First-principles data

Q: What does DFT-r2SCAN give for Ti4NiCu3 (#25)?
A: The volume is 13.9 Å³/atom.